Simulation summary

When monoclinic CdCuBS3 (C2) is calculated with HSEsol, the formation energy is -0.5 eV/atom.

When orthorhombic Ga2Os (Fddd) is calculated with DFT-r2SCAN, the formation energy is -0.2 eV/atom.

We ran r²SCANh on cubic YbF2 (Fm-3m) (no spin) and found that its volume is 14 Å³/atom.

We ran DFT-PBEsol on orthorhombic Pt2Lu2La (Pnma) and found that its calculated band gap is 0.0 eV.

We ran r²SCAN+rVV10 on hexagonal AuBaSb (P63/mmc) and found that its density is 8.24 g/cm³, its energy above competing phases is -127 meV/atom, its cohesive energy is 4.01 eV/atom and its states at Fermi level is 0.03 per eV per atom.

We ran DFT-r2SCAN on tetragonal VCu2KO4 (I-42m) (no spin) and found that its volume is 13 Å³/atom.

We ran r²SCAN+U on KFe2OF5 (P4/mmm) and found that its volume is 13 Å³/atom.

When triclinic Ag2Sr2C12Se3 (P1) is calculated with r²SCAN+rVV10, the magnetic moment is 0.0 μB/atom.

We ran r²SCAN+rVV10 on tetragonal Be3P2 (P-4m2) and found that its volume is 13 Å³/atom.

When tetragonal ordered W0.5Mo0.5F3 (P4/mmm) is calculated with DFT-HSE06, the calculated least direct gap is 3.16 eV and the density is 4.78 g/cm³.

We ran DFT-PBE on hexagonal Pd2Os7Li (P-6m2) and found that its formation energy is 0.0 eV/atom.

We ran DFT-r2SCAN on rhombohedral HfLuHO3 (R3m) and found that its volume is 11 Å³/atom.